| Compound | Space group | Case | Functional | Remark | Result |
|---|---|---|---|---|---|
| Si* on Al/Co-terminated CoAl(110) | - | 1.5 × 10¹⁴ Si atoms/cm², lowest-energy position | r²SCAN+rVV10 on rescaled rev-vdW-DF2 geometries | the same calculation in rev-vdW-DF2 missed its lab check on pure metals; the slab may have a lower magnetic state; metastable, as a structure with a displaced host atom lies lower | adsorption energy (Si taken from solid Si, negative if exothermic) -0.48 eV |
| reaction SiCH3* → CH3* + Si* on Si-terminated IrSi(011) (axes b < a < c) | - | - | harmonic transition-state theory on rev-vdW-DF2 | this method missed its lab check on barriers | log10 of the forward rate constant in s⁻¹ (200 °C) 0.1; log10 of the forward rate constant in s⁻¹ (300 °C) 2.2; log10 of the forward rate constant in s⁻¹ (400 °C) 3.8; log10 of the backward rate constant in s⁻¹ (300 °C, per site at unit coverages) 1.4 |
| monoclinic hafnium dioxide | #14 | lithium substitutional on hafnium (Li_Hf), ground-state configuration in each charge state | r2SCAN | not checked against measurements | lowest principal value of the elastic dipole (positive if it expands the crystal) (charge -1, Fermi level at the valence band top) -6.2 eV; middle principal value of the elastic dipole (positive if it expands the crystal) (charge -1, Fermi level at the valence band top) 0.8 eV; highest principal value of the elastic dipole (positive if it expands the crystal) (charge -1, Fermi level at the valence band top) 10.2 eV |
| TaC (tantalum(IV) carbide) | #225 | 1/2[1-10](110) slip, in-plane biaxial strain of +2% (positive = tensile) | r2SCAN | - | slip vector length 3.218 Å |
| low-density amorphous structure of InGaZnO4 at 5.24 grams per cubic centimetre | - | O atom (bonded to 2 In and 1 Zn; 3.98 Å from the defect) at an O vacancy holding one H (charge +1; as H on metal; the missing O was bonded to 2 Ga and 1 Zn; nearest metals Ga at 1.7 Å, Ga at 1.8 Å, Zn at 3.4 Å, Ga at 3.9 Å and In at 3.9 Å) | HSE06 on r²SCAN geometries | such values missed their lab check; a learned potential made the glass | quadrupole coupling C_Q of ¹⁷O 5.66 MHz |
| the gas-phase dissociative ionization e⁻ + Nb(O)H3 → NbH3 + O⁺ + 2 e⁻ | - | - | ωB97M-V//ωB97X-D3(BJ) | not checked against measurements; a structure keeps a stray imaginary mode | thermochemical threshold energy at 0 K 21.55 eV |
| SiOCN (amorphous, 11 at% H, model formula Si40O40N18C10H14) | - | reaction Si-N + H2 → Si-H + H-N of one molecule with one Si-N bond, attack on Si with 2 O, 1 N and 1 C ligands, at one bond of length 1.73 Å selected for a low TS, leaving N bridging 3 Si at 107° and 135° relative to the bond | PBE0-D3(BJ) on r²SCAN+rVV10 geometries | barely checked against measurements; the glass is a bond-switching model; probably about 0.2 eV too low, to judge by coupled cluster on molecules; the highest of 2 saddles; the attacked bond doesn't fully break | transition-state energy (relative to the free gas and the empty glass) 1.89 eV; activation barrier (from the molecule's lowest state beside the bond) 2.04 eV |
| amorphous In-Zn oxide (In:Zn = 5:1) | - | Zn atom (bonded to 4 O; 2.80 Å from the defect) at interstitial H (charge -1; as H on metal; nearest metals In at 1.9 Å, In at 1.9 Å, Zn at 2.8 Å, Zn at 2.9 Å and In at 3.1 Å) | HSE06 on r²SCAN geometries | such values missed their lab check; a learned potential made the glass; usually not the lowest form at this charge; includes a lasting rearrangement of the glass | quadrupole coupling C_Q of ⁶⁷Zn 18.4 MHz |
| gas-phase reaction SiH3(NEt2) + HF → SiH3F + HNEt2 | - | - | transition-state theory on ωB97M(2)//PBE0-D3(BJ) | not checked against measurements; the barrier from the reactants' complex may be much higher | log10 of the rate per molecule in s⁻¹ under 100 Pa of the co-reactant (200 °C) 0.9; log10 of the rate per molecule in s⁻¹ under 100 Pa of the co-reactant (300 °C) 1.1; log10 of the rate per molecule in s⁻¹ under 100 Pa of the co-reactant (400 °C) 1.2 |
| LaF3(0001) | - | reaction La* + 3 F* + HCOOH(g) → La vacancy + LaF2(HCOO)(g) + HF(g) at a top La atom (originally bonded to 9 F), 1.33 nm² cell | r²SCAN+rVV10 | this method missed its lab check on which materials etch | overall reaction energy per atom removed 6.12 eV |
| an O vacancy in amorphous In-Ga-Zn oxide (In:Ga:Zn = 5:1:6) | - | Fermi level at the conduction band minimum, against ½O2 | DD-PBE0 | a learned potential made the glass; not checked against measurements; some of its traps are shallow in r2SCAN, and may ionise in a larger cell | standard deviation over sites of the formation energy (charge 0) 0.43 eV |
| non-crystalline In–Ga–Zn oxide with [In]:[Ga]:[Zn] = 3:1:2 | - | Zn atom (bonded to 4 O at 1.94 to 2.07 Å), no defects, quench #6 | LAK on r²SCAN geometries | such values missed their lab check; a learned potential made the glass | quadrupole coupling C_Q of ⁶⁷Zn -15.6 MHz |
| rutile (titanium(IV) oxide) | - | chromium substitutional on titanium (Cr_Ti) | DD-RSH-CAM | less sure for a partly filled d or f shell; a charge may not be stable; this method missed its lab check | transition level above valence band (+2/+1) 0.04 eV; transition level below conduction band (+2/+1) 4.04 eV |
| trimethyl(pyrrolidino)silane adsorbed on bare TiN(100) | - | molecularly adsorbed at 0.86 per nm² | rev-vdW-DF2 | the same calculation in r2SCAN+rVV10 missed its lab check | adsorption energy (negative if bound) -0.98 eV |
| the reaction IrCl(CO)3(g) + HCOOH(g) → Ir(s) + CO2(g) + 3 CO(g) + 1/2 H2(g) + HCl(g) | - | - | r²SCAN+rVV10//rev-vdW-DF2 | this method missed its lab check, putting depositions too far uphill | electronic reaction energy 2.09 eV; reaction free energy with each gas at 1 bar (200 °C) -0.40 eV; reaction free energy with each gas at 1 bar (300 °C) -0.85 eV; reaction free energy with each gas at 1 bar (400 °C) -1.29 eV |
| isolated Re atom on suspended single-layer h-BN containing a hexavacancy whose 6 edge atoms are each passivated by one H | - | at the first-order saddle point of the penetration path | r²SCAN+rVV10 | the path didn't fully converge | deformation energy of the sheet 3.45 eV |